First-principles data

As-site Mo in NbO(AsO4) in P4/n, no. 85 was studied in r2SCAN with HSE06 band edges (remark: further charges may be stable), where its (0/+) CTL above the VBM equals 3.94 eV and its (0/+) CTL below the CBM equals 0.90 eV.
Zn on Sn's site next to Zn on Sn's site in rutile SnO2 in P42/mnm was studied in DFT-HSE06 (remark: the host may rearrange around Zn_Sn–Zn_Sn(-1)), where its binding energy of the complex (positive if bound) for Fermi energy at mid-gap equals 0.86 eV.
Within DFT-r2SCAN, the (210) surface of Ca3BN3 in P4/mmm (ending in half a plane of Ca2N over CaBN2, from the bulk band edges) is found to have an ionization potential (IP) of 2.22 eV.
The (100) surface of quadruple perovskite CaCu3Mn4O12 in Im-3 (ending in 2 O over 2 O and 4 Mn, from the bulk band edges) was studied in DFT-r2SCAN, where its ionization potential (IP) equals 6.34 eV.
Within r2SCAN+rVV10, Cu(IO3)2 (copper(II) iodate) in P21/m, no. 11 is found to have a monolayer EA of 4.75 eV, a net magnetisation M of the isolated layer of 1 μB per formula unit, a layer height h from lowest to highest nucleus of 6.62 angstrom, an interlayer distance in the bulk crystal of 8.15 angstrom and a min. interlayer contact length of 2.89 angstrom.
Within DFT-r2SCAN, the (130) facet of Zr3IrS in Cmcm, no. 63 (ZrIr termination above 2 Zr) is found to have a surface energy per unit area of 1.40 J m-2.
Within r2SCAN+rVV10 with HSE06 band edges, F-site S in SnPO3F (tin(II) monofluorophosphate) in P21/c, no. 14 is found to have a number of singly occupied orbitals in the +1 charge state of 0.00, a number of singly occupied orbitals in the 0 charge state of 1 and a number of singly occupied orbitals in the -1 charge state of 0.00.
C on O's site in ZnSO4 in Pnma (site 8d at 0.12 0.07 0.33, in the growth that favours it most) was studied in r2SCAN with HSE06 band edges (remark: By its imaginary polar vibration the perfect crystal would distort at 0 K, and these numbers are for the undistorted form), where its midgap formation energy equals 4.83 eV.
Within DFT-HSE06, a Ga antisite on the Cu site in CuGa3As2Se2 in P-4m2, no. 115 (remark: further charges may be stable) is found to have a (+/2+) CTL above the VBM of 0.94 eV, a (+/2+) CTL below the CBM of 0.03 eV, a (0/+) CTL above the VBM of 0.97 eV and a (0/+) CTL below the CBM of 0.00 eV.
Within DFT-r2SCAN, the (110) facet of half-Heusler TiCoAs in F-43m, no. 216 (TiCoAs termination above TiCoAs, from the bulk band edges) is found to have an ionization potential (IP) of 4.48 eV.
H at an interstitial site in LiInMo3O8 in P3m1, no. 156 was studied in DFT-HSE06, where its (0/+) CTL above the VBM equals 1.14 eV, its (0/+) CTL below the CBM equals 1.54 eV, its (-/0) CTL above the VBM equals 2.54 eV and its (-/0) CTL below the CBM equals 0.14 eV.
The (010) facet of wolframite-type iron(III) niobate (2 O termination above Fe, from the bulk band edges) was studied in DFT-HSE06, where its ionization potential (IP) equals 7.88 eV.